Calculated properties

3C-SiC (F-43m), B on Si's site next to B on Si's site, 3C polytype, charge -1, spin 1/2, about Cs symmetry, nucleus: C with 1 B at 1.67 Å and 2 Si at 1.87 Å, with the most spin by HSE06 → smallest-magnitude principal component of the carbon-13 HFC tensor 16.9 MHz, intermediate-magnitude principal value of the ¹³C hyperfine tensor 17.5 MHz, A(¹³C) principal value (largest in magnitude) 178 MHz, part of the ¹³C hyperfine constant a_iso due to core-electron spin polarization -61.4 MHz